formula, space group, theory, remark, result
RbLaIn2I6, R3, r²SCAN, -, ΔH_f -1.4 eV per atom
Pb5Sn3, R3m, GGA-PBEsol, -, volume per atom 39 Å³/atom
TeBr3, Cm, HSE06+D3, -, a-axis lattice constant 6.999 Å; length of lattice vector b 12.05 Å; unit-cell edge length c 7.376 Å; ρ 4.149 g/cm³; average nearest-neighbor distance 2.616 Å; cell angle beta (conventional cell) 109.1 °
Cs2Pb2O3, I213, MACE-MPA-0 (machine-learned potential), -, volume per atom 28 Å³/atom
ZnHgSn2O6, R3, SevenNet-l3i5+D3(BJ) (machine-learned potential), -, ΔH_f -1.4 eV per atom
Ba4Te3S, Pm-3m, GGA-PBEsol, -, "relative permittivity ε_r (electronic contribution, averaged over directions) 5.980; polarization-averaged long-wavelength refractive index 2.446; birefringence (n_e − n_o) 0.000"
CuGa2AsS2, I-4m2, GGA-PBEsol, -, C44 49.65 GPa; isotropic Poisson ratio (VRH) 0.293; longitudinal wave velocity of the polycrystalline aggregate 5.208 km/s; transverse acoustic velocity v_T in polycrystalline form 2.818 km/s; Debye temperature derived from elastic moduli 346.6 K
Al7NP3As3, R3m, HISS, -, electron effective mass m* 0.31 m_e
Ag3Ga, Pm-3m, WC, without LO-TO splitting, top zone-centre optical mode 182 cm^-1
Ir2CoAl3, P4/mmm, r²SCAN, -, D(E) averaged from about 0.2 eV below to about 0.2 eV above E_F 0.181 states/eV per atom; near-E_F spin polarization 36.31 %; largest on-site spin moment 0.706 μ_B
hafnium(IV) selenide, R-3m, optB88-vdW, without LO-TO splitting, top zone-centre optical mode 211 cm^-1
Mg5CdS2Se2Te2, P1, PET-OMAD-S (machine-learned potential), -, volume per atom 27 Å³/atom